PBEsol on rescaled RPBE geometries gives fluorine in an interstitial position (F_i) in Co [Fm-3m] (ferromagnetic, another low-energy site, F coordinated by 6 Co, 1.78 Å from the nearest ideal Co lattice site) (remark: not checked against measurements) a relative energy (above RPBE's most stable site, which has F next to 4 Co; without zero-point energy) of 0.08 eV. PBEsol on rescaled r2SCAN geometries gives hydrogen in an interstitial position (H_i) in Al [Fm-3m] (another low-energy configuration, H with 6 neighboring Al, 1.99 Å from the closest Al site of the perfect crystal) (remark: not checked against measurements) a ZPE-uncorrected site energy measured from the r2SCAN-preferred hydrogen site (4-fold coordinated by aluminum) of 0.10 eV. DFT (r2SCAN) gives hydrogen in an interstitial position (H_i) in Ta2C [P-3m1] (alternative low-energy configuration, H coordinated to 6 Ta and 2 C, 2.17 Å from the closest Ta site of the defect-free lattice) (remark: not checked against measurements) a ZPE-uncorrected site energy measured from the r2SCAN-preferred hydrogen site (4-fold coordinated by tantalum) of 0.10 eV. PBEsol on rescaled r2SCAN geometries gives carbon in an interstitial position (C_i) in TiSi [Pnma] (alternative low-energy configuration, C coordinated to 4 Ti and 2 Si, 1.78 Å from the closest Ti site of the defect-free lattice) (remark: not checked against measurements) an energy relative to the most stable r2SCAN site (C with 2 Si and 4 Ti neighbors) excluding zero-point energy of -0.01 eV. DFT (r2SCAN) gives interstitial H in Zr [P63/mmc] (another low site, H next to 6 Zr, 2.27 Å from the nearest ideal Zr site) (remark: not checked against measurements) a ZPE-uncorrected site energy measured from the r2SCAN-preferred hydrogen site (4-fold coordinated by zirconium) of 0.07 eV. r2SCAN+rVV10 on rescaled r2SCAN geometries gives carbon in an interstitial position (C_i) in Ti2N [P42/mnm] (alternative low-energy site, C kicks out a host N atom and occupies its site, coordinated by 6 Ti and 1 N, 0.13 Å from the nearest ideal N position, with host N displaced off-lattice) (remark: not checked against measurements; the lowest interstitial has a host atom off its site, which may take a high barrier to reach) a relative energy (above r2SCAN's most stable site, which has C next to 6 Ti, host N displaced off the lattice sites; without zero-point energy) of 0.05 eV. RPBE on rescaled r2SCAN geometries gives hydrogen in an interstitial position (H_i) in Mo3Si [Pm-3n] (alternative low-energy configuration, H coordinated to 1 Si and 3 Mo, 1.63 Å from the closest Si site of the defect-free lattice) (remark: not checked against measurements) a ZPE-uncorrected site energy measured from the r2SCAN-preferred hydrogen site (4-fold coordinated by molybdenum) of 0.18 eV.